DFT results

tetragonal CaPtSi₃ (space group #107) by r2SCAN → small-sphere absorption in water over the 400–700 nm range 14 μm²/μm³, small-sphere absorption in water over the 700–1350 nm range 5.2 μm²/μm³
tetragonal Ta₅Nb₄W (space group #123) by r2SCAN → small-sphere absorption in water over the 400–700 nm range 15 μm²/μm³, small-sphere absorption in water over the 700–1350 nm range 4.9 μm²/μm³
Mg2AuGa8 (space group P4/mmm) by r2SCAN → small-sphere absorption in water over the 400–700 nm range 5.3 μm²/μm³, small-sphere absorption in water over the 700–1350 nm range 1.5 μm²/μm³
monoclinic Sb₄As₂Se₃ (space group #12) by r²SCAN+rVV10 → small-sphere absorption in water over the 400–700 nm range 9.3 μm²/μm³, small-sphere absorption in water over the 700–1350 nm range 2.3 μm²/μm³